formula & case & theory & max. I restoring force [eV/Å] & height of the I atom above its initial position when the force peaks [Å] & emission angle with respect to the normal at the moment the iodine escapes the surface [deg] & lateral KE of the ejected I as it comes clear [eV] & slab KE as I clears the surface [eV] & largest slab-atom displacement at the moment the ejected I comes clear [Å] \\
\hline
H-terminated Si(111) (initially one H per surface Si) with 7.8 H atoms per nm² replaced by I & recoil ejection of I from the surface, outward normal impulse on an outermost iodine atom bound to 1 surface silicon atom, recoil energy 3.238 eV, one trajectory in a 1.15 nm² simulation cell at 0 K & r2SCAN molecular dynamics & 1.68 & 0.50 & 0 & 0.00 & 0.60 & 0.33 \\